r2SCAN+rVV10 predicts that elpasolite dicesium sodium yttrium hexachloride has an Y–Cl nearest-neighbor distance of 2.62 Å, a Na–Cl nearest-neighbor distance of 2.70 Å and a Cs–Cl nearest-neighbor distance of 3.76 Å.